compound, symmetry, case, theory, remark, surface energy σ [J/m^2]
orthorhombic Al2Ni10Y5, "Imm2, orthorhombic", "(101) facet, non-spin-polarized", r2SCAN, -, 1.55
tetragonal Bi2NiSm5, "I4/mcm, tetragonal", (101) facet, r2SCAN, -, 0.80
SrZrVGeO, P4/nmm, (201) surface, r2SCAN, perhaps lowered by a distortion, 1.63
LiScRh4Ga2, R-3m, (10-11) surface, r2SCAN, -, 1.92
orthorhombic Lu2O4Sr, "Cmcm, orthorhombic", (130) facet, r2SCAN, -, 1.00
monoclinic IrMoPd, "P2/m, monoclinic", (001) facet, r2SCAN, -, 1.45
tetragonal Hf2Sb, "I4/mmm, tetragonal", (110) facet, PBEsol, -, 1.52
rhombohedral S3Tl2, "R-3m, rhombohedral", (11-26) facet, r2SCAN+rVV10, perhaps lowered by a distortion, 0.37
trigonal HfP2Zn, "P3m1, trigonal", (01-12) facet, r2SCAN, -, 0.80
KPt4Si4, I422, (310) surface, r2SCAN, -, 0.68
tetragonal Pt2Rh, "I4/mmm, tetragonal", (103) facet, r2SCAN+rVV10, -, 2.22
hexagonal CaCuP, "P63/mmc, hexagonal", (10-13) facet, r2SCAN, -, 1.10